First-principles data

We ran PBEsol on Zn$_{4}$SiGe$_{3}$N$_{8}$ [P1, no. 1] and found that its calculated band gap is 2.23 eV. When Sr$_{2}$NbO$_{4}$ [I4/mmm, no. 139] (at a pressure of 10 GPa) is calculated with r²SCAN, the volume is 13.7 Å³/atom. When Ca$_{4}$Pd$_{4}$ZnHg [C2/m, no. 12] is calculated with PBEsol, the elastic Debye temperature is 247.8 K. When ReRhCoSi [F$\bar{4}$3m, no. 216] (with the lattice vectors of MnRhCoSi) is calculated with HISS, the calculated band gap is 0.00 eV.